Computed values

SiIOH(a) → OH(a) + SiI(a) on the (110) face of CsCl-prototype RuSi terminated by both Ru and Si was studied in r²SCAN+rVV10//rev-vdW-DF2 (remark: not checked against measurements), where its reaction energy relative to isolated adsorbed species, without coadsorbate interactions equals 0.79 eV.
Within RPBE//rev-vdW-DF2, surface decomposition of SiF2I* to SiFI* + F* on the Si termination of TaSi2(10-12) (remark: not checked against measurements) is found to have a reaction energy relative to isolated adsorbed species, without coadsorbate interactions of 0.39 eV.